When the reaction Rh(acac)(cod)* → Rh(cod)* + acac* on Rh(211) precovered with 7.9 O per nm² (1.78 nm² cell, acac: acetylacetonate, cod: 1,5-cyclooctadiene) is calculated with RPBE//rev-vdW-DF2 (remark: the clean surface was searched harder than the layer; only an estimate, as no saddle converged; it binds differently on the clean surface), the energy of the transition state less that on the clean surface, both relative to the gas is 1.12 eV.
We ran rev-vdW-DF2 on the reaction Ru(CH3)Cp(CO)2* → Ru(CH3)(CO)2* + (Cp)* on Ru(0001) precovered with 1.9 (Cp) per nm² (in-plane cell area 1.59 nm²) (remark: this method missed its lab check on clean surfaces' barriers; only an estimate, as no saddle converged; the clean surface's value is doubtful; it binds differently on the clean surface) and found that its energy of the transition state less that on the clean surface, both relative to the gas is -0.19 eV.